Simulation summary

## amorphous InGaZnO4, O atom (bonded to 2 In and 1 Ga; 3.99 Å from the defect) at an O vacancy (charge 0; the missing O was bonded to 1 Ga and 3 Zn; nearest metals Ga at 1.5 Å, Zn at 1.5 Å, Zn at 2.6 Å, Zn at 2.7 Å and Ga at 3.6 Å)
DFT (r2SCAN) results
remark: such values missed their lab check; a learned potential made the glass
¹⁷O QCC (C_Q): 5.46 MHz
η_Q: 0.52